DFT results

Calculations on Re on Mo's site beside a vacancy of S in free-standing monolayer 2H-MoS2 with hybrid DFT (HSE06) (remark: such sites, shapes and spins missed their lab check) yield a d(Re–S) to the nearest neighbour at q = -1 of 2.33 angstrom and a Bader charge of the Re atom in charge state -1 of 0.82 e.